Crystal; Space group; System; Functional; Remark; Result
the gas-phase abstraction RuF5 + H → RuF4 + HF; -; -; ωB97M-V//ωB97X-D3(BJ); -; "Eckart κ(T) for the highest transition state at T = 100 °C 1; Eckart κ(T) for the highest transition state at T = 200 °C 1; Eckart κ(T) for the highest transition state at T = 300 °C 1; Eckart κ(T) for the highest transition state at T = 400 °C 1"
OH-terminated SiO₂(101) (α-cristobalite, single silanols, 4.9 OH nm⁻²); -; "etch step (*CH2)(*O)2SiF + HCl(g) → (*CH2)(*O)SiClF + *OH (HCl breaking the Si-O back bond; CH2 in place of one of the site's O neighbours), 1.63 nm² slab model"; transition-state theory on HSE06-D3(BJ)//r2SCAN+rVV10; r2SCAN+rVV10 missed its lab check on barriers; "log10 reaction rate (s⁻¹ per free site, from gas, 1 Torr, 25 °C) -19.0; log10 reaction rate (s⁻¹ per free site, from gas, 1 Torr, 250 °C) -9.9; log10 reaction rate (s⁻¹ per free site, from gas, 1 Torr, 600 °C) -4.9; log10 of the forward rate constant (s⁻¹) at 25 °C, starting from the adsorbed reactant -14.7; log10 of the forward rate constant (s⁻¹) at 250 °C, starting from the adsorbed reactant -3.1; log10 of the forward rate constant (s⁻¹) at 600 °C, starting from the adsorbed reactant 3.0"
the gas-phase dissociation InHF → InH + F; -; -; ωB97M-V//ωB97X-D3(BJ); not checked against measurements; bond cleavage energy at 0 K 3.58 eV
transfer of one hydrogen atom from NH₃* to the surface, leaving NH₂*, on Mo(110) initially covered with 1.7 Cp rings/nm²; -; lateral cell area: 1.75 nm²; RPBE//rev-vdW-DF2; not checked against measurements; reaction energy with each species adsorbed separately -0.68 eV
clean W(110); -; "reaction HfCp(NMe2)3 → C11H22HfN3* + H* (by C-H scission; HfCp(NMe2)3 = (cyclopentadienyl)tris(dimethylamido)hafnium) at a full inhibitor layer of ethanol (bound by EtOH → C2H5O* + ½ H2; 6.7 per nm²), less one molecule per cell,, slab cell with a surface area of 1.48 nm²"; r2SCAN+rVV10; "the inhibitors move aside, over an unknown barrier; the reference layer relaxed to a lower form"; "Bader charge on the reacting W atom in the transition state 0.17 e; Bader charge on the reacting C atom in the transition state 0.26 e; Bader charge on the reacting H atom in the transition state -0.28 e"
gaseous OPh; -; name: phenoxyl radical; ωB97M-V without VV10//ωB97X-D3(BJ); -; electric dipole moment 3.96 D
amorphous 1:3:6 indium-gallium-zinc oxide; -; "Zn atom (bonded to 4 O; 3.43 Å from the defect) at an O vacancy holding one H (charge +1; as H on metal; the missing O was bonded to 1 Ga and 3 Zn; nearest metals Zn at 1.8 Å, Zn at 1.9 Å, Zn at 2.3 Å, Ga at 2.8 Å and Zn at 3.3 Å)"; HSE06 on r2SCAN geometries; "such values missed their lab check; a learned potential made the glass"; ⁶⁷Zn quadrupole coupling constant (C_Q) 48.2 MHz
Pca2₁ ZrO₂ with 12.5% Ga on cation sites and 6.25% F on anion sites; -; zero external stress, one Zr₂₈Ga₄O₆₀F₄ SQS supercell, one domain, index 1 for the long axis and 3 for the polar axis, pointing along P relative to fluorite; HSE06 hybrid DFT; not checked against measurements; "elastic stiffness constant C11 233 GPa; elastic stiffness constant C22 348 GPa; elastic stiffness constant C33 360 GPa; elastic stiffness constant C23 118 GPa; elastic stiffness constant C13 57 GPa; elastic stiffness constant C12 81 GPa"
the gas-phase dissociation RhMe2⁻ → RhMe⁻ + CH3; -; -; ωB97M-V//ωB97X-D3(BJ); not checked against measurements; ΔE_diss(0 K) 2.35 eV
an interstitial O2 molecule in amorphous InGaZnO4 of low density (5.53 g/cm³); -; charge 0, as a triplet O2 molecule, with O bonded to no metal, and O bonded to Zn at 2.28 Å; r2SCAN meta-GGA; a learned potential made the glass; "internuclear separation of the bonded O–O pair 1.219 Å; highest harmonic wavenumber of the defect with the host atoms frozen 1479 cm^-1; Bader charge averaged over those O atoms -0.06 e"
first transition state in the aqueous cleavage of the Si-O bond of Si(OH)3-OHf(OH)3 (a cluster model of a silicate of Hf) by HF2⁻; -; "3 further explicit waters, etchant at 1 mol/L, associative path; at this point: Si-F forms and H transfer"; ωB97M-V/SMD//B3LYP-D4; -; "Wiberg bond order between the central Si and the leaving O 0.71; IAO atomic charge at the Si centre 1.89 e; leaving-oxygen IAO charge -0.94 e; Si-F Wiberg bond order (forming bond) 0.25"
electron-impact fragmentation of CuF(NH₂) gas into the cation Cu(NH₂)⁺ and the atomic anion F⁻; -; -; ωB97M-V//ωB97X-D3(BJ); "not checked against measurements; the double hybrid and the other functionals disagree"; 0 K thermochemical limit for the reaction 8.76 eV
monoclinic Al₇GaN₈; Cm; Taᵢ, ordered alloy, chemical potentials referenced to the elemental phases; HSE06 hybrid DFT; "a lower state may be missing; a hybrid suits this metal reservoir poorly; not checked against measurements"; "energy of defect formation with the Fermi level at the gap centre 9.14 eV; energetically most favorable charge state, Fermi level halfway between VBM and CBM 3 e; E_form at the VBM (q = +3) 1.29 eV; E_form at the VBM (q = +2) 4.25 eV; E_form at the VBM (q = +1) 7.22 eV"
cubic AlNi₃; Pm-3m; O bound to the Al vacancy, oxygen with 4 Ni and 1 Al in its coordination shell; RPBE on rescaled r2SCAN geometries; "not checked against measurements; run without spin, though r2SCAN would give the crystal moments"; "interstitial O–vacancy binding energy without zero-point correction (positive = attractive) 1.04 eV; zero-point-corrected vacancy binding energy E_bind of interstitial O (ZPE from r2SCAN, positive when binding is favorable) 1.04 eV"
aqueous species Zn(C₂H₈N₂)₂(H₂O)₂²⁺; -; "octahedral, singlet, ligand bound by 4 amine N; ligand, in any protonation state: ethylenediamine"; B3LYP-D4/C-PCM with no outer waters; -; "length of the O–H bond to the most positive H atom 0.970 Å; E_ZPE 728.9 kJ mol⁻¹; number of atoms coordinated to Zn 6"
gas-phase RhCl₃ + AlH₃ ligand-exchange product complex before dissociation into RhHCl₂ and AlH₂Cl; -; spin singlet; r2SCAN-D4//ωB97X-D3(BJ); "not checked against measurements; a ground state's spin is unsure"; H(298 K) − ΣH(free reactants, 298 K) -460.6 kJ mol⁻¹
In-doped wurtzite ZnO with In on 4.17% of cation sites and charge-compensating vacancies on 2.08% of cation sites; -; zero stress, single Zn₄₅In₂O₄₈ SQS, monodomain state; HSE06 hybrid DFT; the same calculation in r2SCAN+rVV10 missed its lab check; "piezoelectric strain constant d33 15.4 pm/V; piezoelectric strain constant d31 -6.3 pm/V; piezoelectric strain constant d15 -10.3 pm/V; effective piezoelectric coefficient d33,f of a clamped film along c 8.73 pm/V"
O interstitial in a stack of amorphous HfO₂ between two TiN(001) electrodes; -; 9.0 Å off the electrode's outermost plane at interface 1, located in a-HfO₂, 8.6×10¹³ per cm²; LAK; "one site in one model; includes a wider rearrangement of the stack; a lone defect's would differ; only one void was searched; not checked against measurements"; E_f at the electrode's EF (O₂ molecule reference) -3.94 eV
gas-phase electron-impact dissociative ionization HF + e⁻ → H⁺ + F + 2e⁻; -; -; PBE0-D3(BJ)//ωB97X-D3(BJ); not checked against measurements; 0 K thermochemical limit for the reaction 19.26 eV
electron-attachment-induced cleavage of vapor-phase InBr₃ into neutral InBr₂ and the atomic bromine anion; -; -; r2SCAN-D4//ωB97X-D3(BJ); not checked against measurements; 0 K thermochemical limit for the reaction -0.21 eV
gas-phase dissociative electron attachment e⁻ + (COF)2 → FCO⁻ (much stretched) + FCO; -; parent molecule: oxalyl fluoride; ωB97M-V//ωB97X-D3(BJ); not checked against measurements; 0 K thermochemical limit for the reaction 1.31 eV
CHCCHCC* dissociation into CCHCC* and CH* on Ru(0001); -; -; rev-vdW-DF2; this method missed its lab check; Ea from the adsorbed reactant 1.22 eV
Si; -; V_Si-In_Si, charge 0, spin 1/2, about C2h symmetry, nucleus: Si with 3 Si at 2.34 to 2.39 Å and 1 In at 2.86 Å, 3.81 Å from the atom with the most spin, mean of 4 alike; HSE06 hybrid DFT; "sensitive to the k-mesh; rough, as it's sensitive to the k-mesh; the isotropic part lacks core polarization"; "smallest-magnitude principal value of the ²⁹Si hyperfine tensor -37.6 MHz; ²⁹Si principal hyperfine coupling constant (intermediate in magnitude) -38.3 MHz; silicon-29 hyperfine interaction along the principal axis of strongest coupling -57.2 MHz"
Pca2_1 ZrO₂:Ge with 3.12% Ge on the cation sublattice and 3.12% uncompensated O vacancies on the O sublattice; -; cell and ions relaxed to zero stress, single Zr₃₁GeO₆₂ SQS cell; DFT-LDA; not checked against measurements; "mean static relative permittivity at constant strain 25.2; mean high-frequency relative permittivity 5.81; εa at fixed strain (static, long axis) 21.2; b-axis static k value at fixed strain 27.4; low-frequency dielectric constant along [001], the polar axis, at constant strain 26.9"
gas-phase reaction CH3I → CH3 + I; -; -; PBE0-D3(BJ); -; "298 K enthalpy of reaction 231.3 kJ mol⁻¹; entropy of reaction at 298 K and 1 bar 122 J/(mol K)"
the gas-phase reaction CoCp(CO) + Si(NH2)(OSiH3)3 → CoH(NHSi(OSiH3)3)Cp(CO); -; "second reactant: a molecular model of an amino group on oxide; surface modeled: silicon oxynitride"; transition-state theory with Eckart tunneling on ωB97M-V//ωB97X-D3(BJ); "not checked against measurements; needs a change of spin, so may be far slower"; "log10 of the singlet-channel reaction efficiency k/k_coll at 100 °C in the high-pressure limit -19.4; log10 of the singlet-channel reaction efficiency k/k_coll at 200 °C in the high-pressure limit -17.2; log10 of the singlet-channel reaction efficiency k/k_coll at 300 °C in the high-pressure limit -15.7; log10 of the singlet-channel reaction efficiency k/k_coll at 400 °C in the high-pressure limit -14.7"
orthorhombic ZrO₂ (Pbcn, nonpolar) doped with 6.25 cation% Sc and 3.12 anion% F; -; cell and ions relaxed to zero stress, single Zr₃₀Sc₂O₆₂F₂ SQS cell; GGA-PBEsol; not checked against measurements; "smallest of the three pseudocubic lattice parameters 4.983 Å; second-longest pseudocubic lattice parameter 5.199 Å; longest pseudocubic axis 5.670 Å"
dissociative attachment process e + SiHBr₂I → I + SiHBr₂⁻ in the gas phase; -; -; PBE0-D3(BJ)//ωB97X-D3(BJ); not checked against measurements; 0 K thermochemical limit for the reaction 0.59 eV
bare Si(100), with buckled dimers (p(2×2)) versus amorphous Si2N2O with 1.7 NH2, 3.4 OH and 3.4 NH per nm²; -; initial uptake of methylsilane with no inhibitor, precursor supplied at 10 Pa; transition-state theory on HSE06-D3(BJ)//r2SCAN+rVV10 (no better than guessing on published processes); "r2SCAN+rVV10 missed its lab check on sticking probabilities; first steps on ideal surfaces, not a film's selectivity; one patch of a glass that a learned potential made; the limits are for a further step that takes 1 s or no time; the slab has a lower form; this approach missed its lab check on selectivity; uptake on bare Si may be too low"; "lower limit of the log10 uptake rate ratio (bare Si/Si₂N₂O) at 600 °C 6.3; log₁₀ of the bare Si to Si₂N₂O uptake-rate ratio at 600 °C (upper limit) 7.4"
inward migration of atomic carbon at the (110) surface of niobium; -; 1.6 × 10¹⁴ C atoms/cm², migration from the most favorable site no deeper than 2.15 Å to the most favorable one 2.15–4.3 Å deep; rev-vdW-DF2 + harmonic transition-state theory; -; "decadic logarithm of the 200 °C rate coefficient in s⁻¹ -5.0; decadic logarithm of the 300 °C rate coefficient in s⁻¹ -1.8; decadic logarithm of the 400 °C rate coefficient in s⁻¹ 0.4"
initially bare β-Si3N4(10-10), after adsorbing 3.0 Cl per nm²; -; reaction 1/2 Cl2(g) → Cl(surface), 1.32 nm² cell; rev-vdW-DF2//r2SCAN+rVV10; "not checked against measurements; a rebuilt layer, which a real surface needn't reach"; "mean energy change of the reaction on going from zero to this coverage -3.03 eV; mean differential reaction energy over the coverage step from 1.5 per nm² to this coverage -2.94 eV"
Ti→Ru substitution (Ti in place of Ru) at the Σ3 (112)[1-10] symmetric tilt GB in CsCl-structure RuAl; -; 0.87 nm² per solute atom; GGA-PBEsol; not checked against measurements; lowest segregation energy, referenced to a substitutional site in bulk RuAl (negative values favour segregation) -0.84 eV